Computed values

methylated a-SiO2 (SiOCH model) with 2.8 Si-CH3 and 1.4 OH per nm², reaction O-H* + hexyne → O-(hexyne·H)* (hexyne = 3-hexyne), 1.45 nm² cell, gas at 10 Pa by transition-state theory on r2SCAN+rVV10 (remark: this method missed its lab check on sticking probabilities; one patch of a glass that a learned potential made; the slab may have a lower form) -> Arrhenius activation energy referenced to the adsorbed state at 250 °C 1.89 eV, log10 of the prefactor of the reaction from the adsorbed state in s⁻¹ at 250 °C 11.5, log k (base 10, k in s⁻¹) for the surface reaction from the adsorbed state at 250 °C -6.7, log10 kr (reverse reaction, kr in s⁻¹) at 250 °C -12.7, lg of the reactive collision probability at the surface at 250 °C -17.0